Calculated properties

According to HSE06 hybrid DFT, NiO₄Ta (I4₁md, #109) has a calculated widest gap in the density of states around E_F of 2.009 eV, a calculated E_LUMO − E_HOMO of 2.009 eV and a largest local magnetic moment (spin contribution) of 1.073 μ_B.
According to evGW0@r2SCAN, Mg₂NiO₄ (Imma, #74) has a calculated widest gap in the density of states around E_F of 2.761 eV and a calculated E_LUMO − E_HOMO of 2.761 eV.
According to HSE06 hybrid DFT, Cd₃SeTe₂ (Cm, #8) has a calculated widest gap in the density of states around E_F of 1.359 eV and a calculated E_LUMO − E_HOMO of 1.359 eV.
According to r2SCAN meta-GGA, Si incorporated on the In sublattice (SiIn) (site 1 of 2) in HfIn₂MgO₆ (R3, #146) (1 in 8) has a calculated widest gap in the density of states around E_F of 3.119 eV and a calculated E_LUMO − E_HOMO of 0.000 eV.